Simulation summary

Formula & Space group & Case & Method & E_vac − E_VBM [eV] \\
\hline
ordered WS1.5Te0.5 & C2/m & nanosheet, 4 layers thick & r2SCAN+SOC & 4.33 \\
Al2InNP2 & I-4m2 & (1 0 0) slab, film thickness 5.6 Å & TASK & 4.58 \\